| formula | system | theory | remark | initial-state O 1s binding-energy shift (relative to its element's mean in the defect-free film) [eV] |
|---|---|---|---|---|
| a-InGaZnO4 model prepared by cooling at 270 K/ps | O atom (neighbours In at 2.11 Å (which has 5 O), In at 2.25 Å (6 O), In at 2.27 Å (6 O), In at 2.39 Å (6 O)), defect-free, quenched sample 3 | DFT-r2SCAN | not checked against measurements; a learned potential made the glass | 0.00 |